HfAl2O5 with an amorphous structure, one Ar atom, at one cell's bottleneck, in a ring of 4 Al, 1 Hf and 5 O atoms, centred 1.84 Å from the nearest atom of the undisturbed glass, closest contact Ar to O 2.38 Å by r2SCAN+rVV10 (remark: not checked against measurements; a learned potential made the glass) → gas permeation barrier, taken as the maximum insertion energy along the easiest path through the glass with respect to the free gas 4.70 eV, zero-point energy (ZPE) correction to the energy barrier for permeation 0.04 eV
tetragonal ditungsten nitride (W2N) in I41/amd, Bi_N by optB86b-vdW on r2SCAN geometries (remark: not checked against measurements; the host's order may not be its lowest) → solution energy of Bi relative to bulk Bi and N2 11.88 eV
B dopant on the Zn sublattice at the (21-30)-plane 180° domain wall in wurtzite ZnO, an IDB* with a kink every 2½ cells, whose step moves those kinks, charge +1, one defect per 89 Å² of wall by LDA on r2SCAN+rVV10 geometries (remark: not checked against measurements) → intrinsic domain-wall motion barrier (no defect) for the same wall area 0.524 eV
Ba-substituted perovskite SrTiO3 (4 Ba on Sr sites per 8 formula units), one quasi-random cell, (110) film at -2% biaxial strain, space group Ama2, pseudocubic axes a ≤ b by LDA (remark: not checked against measurements; for one orientation of the dopants; the cell is polar, so this may be a frozen ferroelectric's response; omits the quantum motion that keeps real SrTiO3 non-polar; includes local shifts around the defects) → ionic polarization P_ion (nominal charges) 12.8 μC/cm²
hexagonal Ti2AlN in P63/mmc, Cr_Ti by RPBE on r2SCAN geometries (remark: not checked against measurements) → Cr impurity formation energy, referenced to bulk Cr and bulk Ti 1.73 eV
tetragonal strontium titanate, Rh_Ti, charge +1, spin 1, about C1 symmetry, nucleus: Ti with 6 O at 1.85 to 2.14 Å, 3.99 Å from the atom with the most spin, mean of 2 alike by HSE (remark: some of the distortion may be the host's own) → integrated spin magnetization in the atom's Voronoi volume -0.006 electrons, atomic p spin population ρ_p (PAW sphere) -0.001 electrons, d-projected spin magnetization within the atom's PAW sphere -0.006 electrons
a-InGaZnO (In:Ga:Zn = 2:1:3), O atom (bonded to 1 In, 1 Ga and 2 Zn; 3.69 Å from the defect) at interstitial H (charge -1; as H on metal; nearest metals Zn at 1.6 Å, In at 1.9 Å, Zn at 2.4 Å, Zn at 2.5 Å and Ga at 2.9 Å) by r²SCAN (remark: such values missed their lab check; a learned potential made the glass; usually not the lowest form at this charge; the sign means little, as η is near 1) → nuclear quadrupole coupling constant C_Q of ¹⁷O -3.16 MHz, quadrupolar asymmetry 0.96
diffusion of B along the Cu(111)–Ru(0001) coincidence boundary, 13:12 lattice match, 16.1° rotation, strains of -2.7% and -2.7% in Ru by RPBE (remark: the same calculation in r2SCAN missed its lab check; an idealized interface) → substitutional boron energy relative to the most stable boron state there 0.38 eV, energy penalty for interstitial occupancy by B relative to its most stable state there 0.00 eV
monolayer MoS2, with one top S in 16 missing, reaction H2 → H* + H* (dissociative adsorption), 1.40 nm² supercell by r2SCAN+rVV10 (remark: a much lower form of the product may exist; a structure isn't fully relaxed) → μ_after − μ_before for the surface in this step (per cell, outward component, without any gaseous product) 0.25 e Å
on Rh(100), the step Rh(cyclo-CCHCHCHCH)(C2H4)2(a) → Rh(C2H4)2(a) + cyclo-CCHCHCHCH(a) by harmonic transition-state theory on rev-vdW-DF2 (remark: this method missed its lab check on barriers; an adsorbate's ring lies on the surface, and has nearly left its metal; the saddle has no imaginary mode on a rigid slab) → log10 of the forward rate constant in s⁻¹ at 200 °C 7.0, log10 of the forward rate constant in s⁻¹ at 300 °C 8.1, log10 of the forward rate constant in s⁻¹ at 400 °C 8.8
indium zinc oxide (amorphous, 5 In per 1 Zn), O atom (bonded to 4 In; 2.98 Å from the defect) at an O vacancy holding two H (charge +2; as one H on metal and a hydroxyl; the missing O was bonded to 2 In and 1 Zn; nearest metals Zn at 1.9 Å, In at 2.3 Å, In at 2.5 Å, Zn at 2.7 Å and In at 3.4 Å) by HSE06 on r2SCAN geometries (remark: such values missed their lab check; a learned potential made the glass) → nuclear quadrupole coupling constant C_Q of ¹⁷O -2.58 MHz
bare β-Si3N4(0001), reaction SiH(NMe2)3 → SiH(NMe2)2* + NMe2* (dissociative adsorption), 1.50 nm² supercell by RPBE//r2SCAN+rVV10 (remark: r2SCAN+rVV10 missed its lab check on barriers; a higher saddle may lie on the way) → energy barrier relative to the adsorbed reactants 0.35 eV, saddle-point energy relative to the reactant asymptote -0.41 eV, ΔE‡_rev 0.01 eV
monoclinic hafnium oxide in P21/c, nearest-neighbor S_O–W_Hf pair, charge +1, spin 1/2, on the O site with 4 Hf at a mean 2.20 Å, about C1 symmetry, nucleus: Hf with 7 O at 2.03 to 2.25 Å, 3.27 Å from the atom with the most spin, mean of 2 alike by HSE (remark: hardly checked against measurements for such a metal; the isotropic part lacks core polarization) → isotropic component of the ¹⁷⁷Hf hyperfine tensor 9.18 MHz, ¹⁷⁷Hf anisotropic hyperfine parameter b (A∥ = a + 2b) 0.74 MHz
α-cristobalite SiO2(101) with 4.9 single silanols per nm², surface O atom (bonded to Si, and to Cu of the adsorbate; 0.2 Å below the adsorbate-free surface's top heavy atom) beside the adsorbed product of the step O-H* + Cu(hfac)2 → O-Cu(hfac)* + Hhfac, coverage 0.61 per nm² by r2SCAN+rVV10 (remark: the product may have lower forms) → bonded O–Si distance 1.60 Å, O–Cu bond length to the adsorbate 1.78 Å
tetragonal Al3Hf in I4/mmm, isolated 1.99 nm thick (001) slab, Al3Ti-type (D022), 9 atomic planes, Al-terminated top and bottom, 300 K, transport direction [010] by PBEsol + non-self-consistent spin-orbit coupling on rescaled r2SCAN geometries (remark: not checked against measurements) → width-normalized ballistic conductance at ΔE_F = -0.2 eV 10.0 G₀/nm, width-normalized ballistic conductance at ΔE_F = -0.1 eV 9.69 G₀/nm, width-normalized ballistic conductance at ΔE_F = +0.1 eV 10.0 G₀/nm, width-normalized ballistic conductance at ΔE_F = +0.2 eV 10.2 G₀/nm
regular Si-O bond near the a-La2O3/a-SiO2 interface, 2.7 Å into the amorphous SiO2 from interface 1, total charge 0, reaction: among the atoms of Si-O + HF, a step that breaks La-F, La-O, La-O, La-O, La-F, O-Si and O-H and forms La-O, La-O, La-O, La-O, La-H, O-H and Si-F by r2SCAN+rVV10 (remark: one path at one site in one model; a more direct path may be much lower; may include a change elsewhere in the stack; the top is that of the reactants' approach, before the bond breaks; not checked against measurements) → TS energy referenced to the separated reactants, neutral site and gas-phase HF -0.65 eV